Calculated properties

Within PBEsol + defect scattering theory, N at a vacancy of Cu near Cu on Al's site in Cu2Al3 in P-3m1, trigonal (replacing one 2d Al atom) (remark: not checked against measurements) is found to have a Δρ0,avg/c in the dilute limit of 35.1 μΩ cm per at.%.

Within r2SCAN + defect scattering theory, an added Sc atom in ScAl in Pm-3m (having taken the site of one Al, which it pushed off) (remark: not checked against measurements; may not be converged with the cell's size; less reliable, as a host atom has left its site; may depend on the cell's size; it's magnetic in only some functionals) is found to have a residual resistivity increase per at.% of defects, dilute limit of 35.6 μΩ cm per at.%.